Calculated properties

We ran r²SCAN on Sc₃Pt₄Ge₄ (space group Immm) and found that its density of states at the Fermi level with spin-orbit coupling is 0.33 per eV per atom.
When PbZnF₆ (space group R3̄) is calculated with r²SCAN, the Pb-site Vzz is -2.35 ×10²¹ V/m², the (Vxx − Vyy)/Vzz at the Pb site is 0.00, the Zn-site Vzz is -0.76 ×10²¹ V/m², the (Vxx − Vyy)/Vzz at the Zn site is 0.00, the abs(CQ) for Zn is 2.26 MHz and the highest nuclear quadrupole resonance frequency of zinc is 0.677 MHz.